Task: estimate the r2SCAN+D4 result for monoclinic gallane in P2₁/c, monoclinic.
Answer: ρ_calc 2.12 g/cm³ and energy above the lowest-energy combination of other phases 165 meV/atom

Q: What does r²SCAN give for rhombohedral Nb₃Mo₂Re₃ in R32, rhombohedral?
A: The average volume per atom is 16.3 Å^3/atom.

Task: estimate the r²SCAN result for Lu2Mg2Co15 in R-3m.
Answer: calculated band gap Eg 0.00 eV

Task: estimate the r²SCAN result for tetragonal CsKPb₂F₆ in I4̄2m, tetragonal.
Answer: E_form -2.66 eV/atom

Task: estimate the r2SCAN+rVV10 result for monoclinic Hg₃Rh₂S₆ in C2/m, monoclinic.
Answer: net spin moment 0.00 μ_B/atom

Task: estimate the r²SCAN result for tetragonal ZrBe₂ in I4₁/amd, tetragonal.
Answer: average volume per atom 13.7 Å^3/atom

Task: estimate the r2SCAN+D4 result for triclinic C₄H₂NBr₂ in P1̄, triclinic (spin-unpolarized).
Answer: average volume per atom 16.4 Å^3/atom

Task: estimate the r²SCAN result for monoclinic Sr₂Cu₃O₂(BO₃)₂ in C2/m, monoclinic.
Answer: ρ_calc 4.12 g/cm³, energy above the lowest-energy combination of other phases 115 meV/atom and cohesive energy (E_coh) 5.37 eV/atom

Q: What does G0W0 with spin-orbit coupling give for rhombohedral Lu₃SeSF₅ in R3m, rhombohedral?
A: The calculated band gap Eg is 4.06 eV.

Q: What does r²SCAN give for monoclinic HSF in P2₁, monoclinic?
A: The calculated smallest direct band-gap energy Eg,dir is 2.88 eV.

Task: estimate the r²SCAN result for orthorhombic TaNiOs₂ in Ama2, orthorhombic.
Answer: E_form -0.20 eV/atom

Task: estimate the r²SCAN result for monoclinic Gd₄Mg₃Co₂ in P2/m, monoclinic.
Answer: net spin moment 3.23 μ_B/atom

Q: What does r2SCAN+rVV10 give for trigonal BaAs₂O₆ in P3̄1m, trigonal?
A: The ρ_calc is 5.27 g/cm³, the energy above the lowest-energy combination of other phases is -59 meV/atom and the cohesive energy (E_coh) is 4.80 eV/atom.

Q: What does r²SCAN give for hexagonal HfBe₂ in P6₃/mmc, hexagonal?
A: The average volume per atom is 12.7 Å^3/atom.

Q: What does r2SCAN+U give for monoclinic Sr₇Mn₇O₁₉ in P2/m, monoclinic?
A: The E_form is -2.57 eV/atom.

Q: What does r²SCAN give for calcium ferrite-type NaAlGeO₄?
A: The net spin moment is 0.00 μ_B/atom.

Task: estimate the r²SCAN result for tetragonal NaRhP in P4/nmm, tetragonal (spin-unpolarized).
Answer: G-modulus 34 GPa and Young's modulus E 87 GPa

Q: What does r²SCAN give for orthorhombic BeCN₂ in Cmm2, orthorhombic?
A: The E_form is -0.49 eV/atom.

Task: estimate the HSE result for SrCu2GeS4 in I-42m.
Answer: calculated smallest direct band-gap energy Eg,dir 1.99 eV

Q: What does HSE give for hexagonal NaBeN in P6₃/mmc, hexagonal?
A: The calculated smallest direct band-gap energy Eg,dir is 2.28 eV.

Task: estimate the HSE result for NaCaScF6 in P-3.
Answer: calculated smallest direct band-gap energy Eg,dir 8.68 eV

Task: estimate the r2SCAN+rVV10 result for tetragonal LiSrN in P4₂/mmc, tetragonal.
Answer: net spin moment 0.00 μ_B/atom

Task: estimate the r2SCAN fit to orders, Monte Carlo result for monoclinic NaCr₅Se₈ in C2/m, monoclinic.
Answer: Curie temperature from energy mapping 156 K

Task: estimate the GGA-PBE result for orthorhombic uranyl chloride in Pnma, orthorhombic.
Answer: net spin moment 0.00 μ_B/atom